Computed values

TiS2 (space group P42/mnm) / GGA-PBEsol / density of states within about 0.2 eV of the Fermi level: 0.137 states/eV per atom